1. amorphous gallium-zinc oxide (1:5 Ga:Zn), Zn atom (bonded to 4 O at 1.94 to 2.03 Å) (the higher in coupling of 2 such), quenched structure 7, no defects: LAK on r2SCAN geometries (remark: such values missed their lab check; a learned potential made the glass) quadrupole coupling C_Q of ⁶⁷Zn 22.8 MHz
2. amorphous indium-zinc oxide (1:5 In:Zn), Zn atom (bonded to 5 O at 1.95 to 2.49 Å), quenched structure 6, no defects: LAK on r2SCAN geometries (remark: such values missed their lab check; a learned potential made the glass; the sign means little, as η is near 1) quadrupole coupling C_Q of ⁶⁷Zn 17.0 MHz
3. amorphous gallium-zinc oxide (1:2 Ga:Zn), Zn atom (bonded to 4 O; 3.27 Å from the defect) at an O vacancy (charge +2; the missing O was bonded to 1 Ga and 2 Zn; nearest metals Zn at 2.1 Å, Zn at 2.1 Å, Ga at 2.5 Å, Zn at 2.9 Å and Zn at 3.3 Å): r²SCAN (remark: such values missed their lab check; a learned potential made the glass; includes a lasting rearrangement of the glass) quadrupole coupling C_Q of ⁶⁷Zn 15.0 MHz, field-gradient asymmetry η 0.20
4. amorphous gallium-zinc oxide (1:1 Ga:Zn), Zn atom (bonded to 4 O; 3.24 Å from the defect) at an O vacancy holding one H (charge +1; as H on metal; the missing O was bonded to 3 Ga; nearest metals Ga at 1.9 Å, Ga at 2.4 Å, Ga at 2.8 Å, Zn at 2.9 Å and Zn at 3.4 Å): HSE06 on r2SCAN geometries (remark: such values missed their lab check; a learned potential made the glass) quadrupole coupling C_Q of ⁶⁷Zn 29.4 MHz
5. amorphous In-Ga-Zn oxide (In:Ga:Zn = 2:1:3), Zn atom (bonded to 4 O at 1.92 to 2.08 Å), defect-free, quenched sample 4: LAK on r2SCAN geometries (remark: such values missed their lab check; a learned potential made the glass) quadrupole coupling C_Q of ⁶⁷Zn 20.8 MHz
6. amorphous In-Zn oxide (In:Zn = 1:2), Zn atom (bonded to 4 O; 2.83 Å from the defect) at an O vacancy (charge 0; the missing O was bonded to 1 In and 3 Zn; nearest metals Zn at 1.6 Å, In at 1.6 Å, Zn at 2.2 Å, Zn at 2.8 Å and In at 3.3 Å): LAK on r2SCAN geometries (remark: such values missed their lab check; a learned potential made the glass; it may ionize in a larger cell) quadrupole coupling C_Q of ⁶⁷Zn 26.3 MHz